Simulation summary

| Formula | Symmetry | Case | Functional | Result |
|---|---|---|---|---|
| Li2TeCl6 | P-31m | - | r2SCAN+rVV10 | electron density-of-states effective mass 1.48 mₑ; valence-band DOS effective mass 1.86 mₑ; smallest splitting between the lowest and next conduction bands near the conduction band minimum 0.17 eV; m*e along the lightest axis 1.38 mₑ; largest principal value of the conduction-band effective mass tensor 2.53 mₑ; energy separation between the CBM and the opposite-spin conduction band edge 0.00 eV |
| cubic Na3SbSe4 | I-43m | (110) surface | r²SCAN | surface formation energy 0.23 J/m² |